Calculated properties

Calculations on rhombohedral AgAl₃ (R3̄m) with PBE yield a ρλ figure of merit for c-axis transport of 7.376 10⁻¹⁶ Ω m².

Calculations on rhombohedral NbTiN₂ (R3m) with PBEsol yield a ρλ figure of merit for c-axis transport of 11.34 10⁻¹⁶ Ω m².

With PBEsol, we obtain for rhombohedral NiRu (R3̄m) a ρλ figure of merit for c-axis transport of 4.911 10⁻¹⁶ Ω m².

Calculations on tetragonal BaGa₂B₂ (I4/mmm) with PBE yield a ρλ figure of merit for c-axis transport of 24.63 10⁻¹⁶ Ω m².

Calculations on tetragonal YNi₂Si₂ (I4/mmm) with PBEsol yield a ρλ figure of merit for c-axis transport of 7.549 10⁻¹⁶ Ω m².

With PBE, we obtain for rhombohedral CrWMoC₂ (R3m) a ρλ figure of merit for c-axis transport of 16.62 10⁻¹⁶ Ω m².

Calculations on trigonal TiPtSSe₃ (P3m1) with PBE+D3(BJ) yield a ρλ figure of merit for c-axis transport of 103.2 10⁻¹⁶ Ω m² and a ν_H of 0.244.

Calculations on tetragonal Ir₂Cu (I4/mcm) (with the lattice vectors of Al₂Cu) with PBEsol yield a ρλ figure of merit for c-axis transport of 6.984 10⁻¹⁶ Ω m².

Calculations on TiNb2CN2 (P-3m1) with PBE yield a ρλ figure of merit for c-axis transport of 6.877 10⁻¹⁶ Ω m².

Calculations on ThCr2Si2-type LaPd₂As₂ (with the lattice vectors of SrPd₂As₂) with PBE yield a ρλ figure of merit for c-axis transport of 12.94 10⁻¹⁶ Ω m².

With revPBE, we obtain for tetragonal LiMg (P4/mmm) (with the lattice vectors of LiBi) a ρλ figure of merit for c-axis transport of 11.78 10⁻¹⁶ Ω m².

Calculations on tetragonal LaIrGe₃ (I4mm) with PBEsol yield a ρλ figure of merit for c-axis transport of 17.75 10⁻¹⁶ Ω m².